| Crystal | Space group | Case | Functional | Atomic volume [Å³/atom] |
|---|---|---|---|---|
| ScSbSe3 | #11 | - | DFT-LDA | 25.0 |
| NbRhSb | F-43m | - | HSE06 hybrid DFT | 19.4 |
| fluorine | #87 | under 1 GPa | PBEsol+D3(BJ) | 13.1 |
| Rb2NaCaF6 | #225 | - | DFT (PBEsol) | 17.4 |